formula, symmetry, system, theory, remark, result
GaSn2Zr, "I4/mmm, no. 139", -, HSEsol, -, elastic constant C44 6.96 GPa
As2Ga2InP, "P3m1, no. 156", -, PBEsol, -, volume 24 Å³/atom
Ge3LaSi2, "Imm2, no. 44", -, r²SCAN, -, formation energy -0.2 eV/atom
AsMgNa, "P-6m2, no. 187", -, HSE06, -, density 2.622 g/cm³; mean distance to the nearest neighbour 2.833 Å; lattice constant a 4.383 Å; lattice constant c 4.653 Å; mean distance from the Mg site to its 3 nearest neighbours 2.530 Å
Br2CaCd, "R-3m, no. 166", -, PET-OMat-S (machine-learned potential), doubtful: it relaxed to a cell whose proportions differ from the given one's by over 8%, elastic constant C44 0.66 GPa; Poisson's ratio (Hill average) 0.357; longitudinal speed of sound in a polycrystal 2.093 km/s; transverse speed of sound in a polycrystal 0.986 km/s; elastic Debye temperature 91.49 K
W4S3Se5, P3m1, -, rev-vdW-DF2, -, volume 20 Å³/atom
ZrTi2N3, R32, -, PBEsol, -, elastic constant C33 607.9 GPa; elastic constant C44 102.8 GPa; Poisson's ratio (Hill average) 0.268; longitudinal speed of sound in a polycrystal 8.792 km/s; transverse speed of sound in a polycrystal 4.950 km/s; elastic Debye temperature 757.2 K
Ag3MoRu3Ta, "P-6m2, no. 187", -, r²SCAN, -, density of states within about 0.2 eV of the Fermi level 0.785 states/eV per atom
Ga3SSe, "P2/m, no. 10", -, r²SCAN, -, density 5.255 g/cm³; mean distance to the nearest neighbour 2.607 Å; lattice constant a 6.556 Å; lattice constant b 3.744 Å; lattice constant c 8.537 Å; β of the conventional cell 105.1 °
Ca2SSe2Sn, "Imm2, no. 44", +2.25% (001) biaxial strain, r²SCAN, -, lowest optical phonon at the zone centre (negative if imaginary) -55.20 cm⁻¹; mean electronic relative permittivity 8.572; long-wavelength refractive index (mean over directions) 2.928
C2SiZnZr4, "P-6m2, no. 187", -, LDA, -, density of states within about 0.2 eV of the Fermi level 0.585 states/eV per atom
Cs2I4Se, "I4/mmm, no. 139", +3% (001) biaxial strain, PBEsol, -, lowest optical phonon at the zone centre (negative if imaginary) 16.01 cm⁻¹; mean electronic relative permittivity 3.791; long-wavelength refractive index (mean over directions) 1.947
CaCu2Sn2, "C2/m, no. 12", -, PET-MAD-S 1.6 (machine-learned potential), -, lowest optical phonon at the zone centre (negative if imaginary) 88.60 cm⁻¹
elpasolite CABB, -, pressurized to 4 GPa, HSE06, -, volume 33 Å³/atom
AgIn3La2, "P3m1, no. 156", -, r²SCAN, -, lowest optical phonon at the zone centre (negative if imaginary) 71.91 cm⁻¹
CaCdMg2O4, "Cmmm, no. 65", -1.5% (001) biaxial strain, r2SCAN+D3(BJ)-ATM, -, volume 11 Å³/atom
LaTaO4 (lanthanum orthotantalate), "Cmc2_1, no. 36", -, B3PW91, -, calculated band gap 5.2 eV
Cu2GaAlTe4, I-4, -, LDA, -, volume 26 Å³/atom
HfNbPdTi, "Cmm2, no. 35", -, r²SCAN, -, calculated band gap 0.0 eV
Al2CuNi, "Fm-3m, no. 225", -, EAM (force field), -, volume 14 Å³/atom
L21 Fe2GeMn, -, -, WC, -, density of states within about 0.2 eV of the Fermi level 1.012 states/eV per atom; mean Fermi velocity 1.394 10⁵ m/s; spin polarisation near the Fermi level 94.35 %; largest spin moment on one atom 2.430 μB
Cd6S3SeTe2, "P3m1, no. 156", -, r2SCAN+rVV10, doubtful: the gap is so narrow that the bands may be inverted, electron effective mass 0.10 m_e
Bi2O2Se (bismuth oxyselenide), "I4/mmm, no. 139", -1.5% (110) biaxial strain, B1WC, -, calculated band gap 1.3 eV
B2BaO6Pb, "R-3, no. 148", "(10-10) biaxial strain, ε∥ = +3%, ε⊥ = 0", PBEsol, -, calculated band gap 1.7 eV